DFT results

[r2SCAN, intrinsic part, bands filled at 300 K] Mg2OsAg [Fm-3m]: r²SCAN intrinsic SHC for a spin current polarized along its flow direction = 0 ħ/e S/cm, σ_SH (r2SCAN) = 1181 ħ/e S/cm
[r2SCAN, intrinsic part, bands filled at 300 K] hexagonal PbPtAc [#187]: r²SCAN intrinsic SHC for a spin current polarized along its flow direction = 564 ħ/e S/cm, σ_SH (r2SCAN) = 474 ħ/e S/cm
[r2SCAN, intrinsic part, bands filled at 300 K] tetragonal Bi₃In [#129]: r²SCAN intrinsic SHC for a spin current polarized along its flow direction = 134 ħ/e S/cm, σ_SH (r2SCAN) = 366 ħ/e S/cm
[r2SCAN, intrinsic part, bands filled at 300 K] Si2Te3 [P-31m]: r²SCAN intrinsic SHC for a spin current polarized along its flow direction = 30 ħ/e S/cm, σ_SH (r2SCAN) = -4 ħ/e S/cm